We ran RPBE on the (001) surface of Cs2PdAu2 (space group Immm) (remark: relaxed again to a c axis 9% longer than its try's) and found that its DFT (RPBE) adsorption energy for H* is -0.03 eV.